PBEsol on HSE06 geometries gives a Si dangling bond (backed by two Si and one Ge) (charge -1; 0.5 Å into the Si0.5Ge0.5 from the interface; nearest its centre are Si at 0.0 Å, Si at 2.4 Å and Si at 2.4 Å) in a stack of SiO2 on Si0.5Ge0.5(001) strained to Si (remark: atoms' shifts narrowly missed their lab check; one small model of the interface; the alloy is an ordered stand-in) a defect-induced initial-state Ge 2p CLS of a single atom at 4.0 Å from the centre of the defect of -0.35 eV, a defect-induced Si 2p BE shift without final-state effects (mean of 3 atoms 4.0 Å from the defect center) of -0.35 eV and a defect-induced initial-state O 1s CLS of a single atom at 4.2 Å from the centre of the defect of -0.29 eV.
PBEsol on HSE06 geometries predicts that a Ge dangling bond (backed by two O and one Ge) (charge -1; 1.5 Å into the amorphous GeO2 from the interface; nearest its centre are Ge at 0.0 Å, O at 1.8 Å and O at 1.8 Å) in a stack of GeO2 film on the Ge(001) substrate in model 2 (remark: atoms' shifts narrowly missed their lab check; one small model of the interface) has a defect-induced initial-state Ge 2p CLS of a single atom at 3.3 Å from the centre of the defect of -0.36 eV, a defect-induced initial-state O 1s CLS of a single atom at 3.3 Å from the centre of the defect of -0.16 eV, a defect-induced initial-state O 1s CLS of a single atom at 3.5 Å from the centre of the defect of -0.26 eV, a defect-induced initial-state O 1s CLS of a single atom at 3.6 Å from the centre of the defect of -0.25 eV, a defect-induced initial-state O 1s CLS of a single atom at 3.7 Å from the centre of the defect of -0.42 eV and a defect-induced initial-state O 1s binding-energy shift for one atom 3.8 Å from the defect center (lower-valued of 2 site types at that distance) of -0.32 eV.